Calculated properties

r2SCAN gives Hf2ZrIn3 (Cmmm) an electronic density of states near the Fermi level (within about 0.2 eV) of 0.552 states/eV per atom. HSE06 gives Ba₄AsBr₄Cl (#71) an average distance between Cl and its 4 nearest neighbours of 3.263 Å. GFN1-xTB (tight binding) predicts that Ga₄P₂AsSb (#156) (+1% uniaxial strain along [1-100]) has a strain energy of 0.538 meV/atom and a uniaxial normal stress (compression negative) of 0.764 GPa. PBEsol predicts that Ti3Co4Zn (R-3m) has a ΔHf of -0.42 eV atom⁻¹. MACE-MPA-0 (machine-learned potential) predicts that ZrCo₄Sn (#216) (remark: without LO-TO splitting) has a top zone-centre optical mode of 297 cm⁻¹. PBEsol predicts that calcium metavanadate (#12) (-4.5% biaxial strain in the (001) plane) has a lowest q = 0 optical phonon frequency ν_opt (minus sign if imaginary) of 110.7 cm⁻¹, an orientationally averaged electronic relative permittivity εr,∞ of 3.999 and a directionally averaged long-wavelength refractive index of 2.000. r2SCAN predicts that LiMgH₃ (#161) (+2.25% shear strain between [11-20] and [1-100]) (remark: without LO-TO splitting) has a top zone-centre optical mode of 1431 cm⁻¹. PET-OMat-S (machine-learned potential) gives Hf3ZnAl3Si2 (P-62m) a lowest q = 0 optical phonon frequency ν_opt (minus sign if imaginary) of 90.01 cm⁻¹. PBEsol predicts that K₂PtS₂ (#36) has a calculated band gap of 1.23 eV. PBEsol predicts that Al₃PAs₂ (#44) has a volume of 22.1 Å³/atom. PBEsol predicts that HfPdSi (#12) has an incompressibility of 183 GPa. r2SCAN gives SnSiO₄ (#65) (remark: without LO-TO splitting) a top zone-centre optical mode of 859 cm⁻¹. LDA gives Ca₃SnPb₂Te₆ (#12) an electron effective mass m* of 0.11 m0. HSE06 gives Cr₂MoVN₄ (#156) (+1.6% biaxial strain in the (0001) plane) a calculated band gap of 0.00 eV. PBEsol gives InGe₂Sb (#122) an electronic density of states near the Fermi level (within about 0.2 eV) of 0.055 states/eV per atom, a VRH shear modulus G of 25.93 GPa, a VRH-averaged elastic modulus E of 66.13 GPa, an elastic stiffness c11 of 72.79 GPa, an elastic stiffness c12 of 37.94 GPa and an elastic stiffness c13 of 36.80 GPa. PBEsol+SOC gives Ti₃Ge (#223) an electronic density of states near the Fermi level (within about 0.2 eV) of 1.533 states/eV per atom. r2SCAN predicts that Ga₄PAs₃ (#215) has a cell length a of 5.610 Å, a ρ of 5.028 g/cm³ and an average distance from each atom to its closest neighbor of 2.408 Å. r2SCAN predicts that W₃Mo (#123) (remark: without LO-TO splitting) has a top zone-centre optical mode of 247 cm⁻¹. HSE06 predicts that ScCoAgZn (#44) has a net magnetization of 0.31 μ_B/atom. HSE06 predicts that MAX-phase Ta₂GaC (+1.2% biaxial strain in the (0001) plane) (remark: without LO-TO splitting) has a top zone-centre optical mode of 681 cm⁻¹. r2SCAN+D3(BJ) gives ZnGeSe₃ (#148) a volume of 22.4 Å³/atom. MS0 predicts that SnGeSSe (#160) (+3% biaxial strain in the (0001) plane) has a volume of 24.3 Å³/atom. PET-MAD-S 1.6 (machine-learned potential) predicts that CdInAsS (#160) has an elastic stiffness c44 of 17.45 GPa, a Poisson's ratio (Hill) of 0.341, a speed of sound (longitudinal, polycrystalline) of 4.024 km/s, a S-wave velocity of the polycrystalline material of 1.979 km/s and a θD from elastic constants of 220.5 K. r2SCAN predicts that Mg2CdN2 (I4/mmm) (on the lattice of Mg2ZnN2) (remark: without LO-TO splitting) has a top zone-centre optical mode of 838 cm⁻¹. HSE06 predicts that cubic BaMoO₃ (-3% uniaxial strain along [111]) has a lowest q = 0 optical phonon frequency ν_opt (minus sign if imaginary) of 138.9 cm⁻¹. PET-OMat-S (machine-learned potential) gives ZrZnGa (#216) a volume of 19.1 Å³/atom. PBEsol gives KAg₃ZrSe₄ (#215) (-0.8% uniaxial strain along [110]) (remark: without LO-TO splitting) a top zone-centre optical mode of 288 cm⁻¹. optPBE-vdW predicts that Bi₂SSeCl₂ (#8) has a volume of 30.2 Å³/atom. HSE06 predicts that BaCaAs₂ (#187) (-2% uniaxial strain along [1-100]) has a lowest q = 0 optical phonon frequency ν_opt (minus sign if imaginary) of 100.0 cm⁻¹. PBEsol gives Cs₂Ga₂Bi₂O (#12) a ΔHf of -0.69 eV atom⁻¹. r2SCAN predicts that Zn2SSe (R3m) (+1% biaxial strain in the (0001) plane) has a perpendicular strain ε⊥ along the (0001) normal of -0.611 %. PBEsol predicts that LuTiNO₂ (#24) has a lowest q = 0 optical phonon frequency ν_opt (minus sign if imaginary) of -49.71 cm⁻¹, an orientationally averaged electronic relative permittivity εr,∞ of 8.094 and a directionally averaged long-wavelength refractive index of 2.845.